{"compound": "near-interfacial V_O defect with one H atom added, a-Al₂O₃ on a-InGa₃Zn₂O₈", "system": "1.2 Å into the a-Al₂O₃ from interface 1", "method": "HSE", "remark": "one site in one model; a nearby site is lower; a lower state of another sort isn't counted; includes a wider rearrangement of the stack; a lower structure may be missing; not checked against measurements", "binding energy (positive if bound) relative to interstitial H 4.1 Å into the amorphous Al2O3 (Fermi level at the CBM of amorphous InGa3Zn2O8) [eV]": 0.31}